Crystal	Symmetry	System	Method	Result
Cu3PAs	Pmm2, no. 25	-	PBE	electronic density of states near the Fermi level (within about 0.2 eV) 0.508 states/eV per atom
WN	P63/mmc, no. 194	+0.75% [1-100] uniaxial strain	optB88-vdW	electronic density of states near the Fermi level (within about 0.2 eV) 0.331 states/eV per atom
IrNi3Ge2Si2	Pm	+4.5% biaxial strain in the (100) plane, other dimensions held	r2SCAN	electronic density of states near the Fermi level (within about 0.2 eV) 0.340 states/eV per atom
D0a TaNi3	-	-	LDA	electronic density of states near the Fermi level (within about 0.2 eV) 0.619 states/eV per atom
TiTe2	-	2D sheet	LDA	electronic density of states near the Fermi level (within about 0.2 eV) 0.498 states/eV per atom
Fe2Pt3Ni3	Cmmm, no. 65	under 20 GPa pressure	r2SCAN	electronic density of states near the Fermi level (within about 0.2 eV) 0.509 states/eV per atom; spin polarization ratio near the Fermi energy -51.70 %; maximum spin magnetic moment on a single atom 3.446 Bohr magnetons
ZrAgTeSe	R3m, no. 160	under 8 GPa pressure	LAK	electronic density of states near the Fermi level (within about 0.2 eV) 0.521 states/eV per atom; Fermi velocity averaged over the Fermi surface 4.504 10⁵ m/s
PtCu6Al	R-3m, no. 166	-	rSCAN	electronic density of states near the Fermi level (within about 0.2 eV) 0.324 states/eV per atom